First-principles data

* AlAg$_{6}$, (101)-oriented slab, about 9 Å thick ({771} on the underlying cubic axes): HSE06 (remark: doubtful) DOS within ~0.2 eV of E$_{F}$ 0.260 states/eV per atom
* (100)-oriented Zn$_{5}$Ag$_{2}$Rh surface [I4/mmm, no. 139], 9.8 Å film: N12 DOS within ~0.2 eV of E$_{F}$ 0.266 states/eV per atom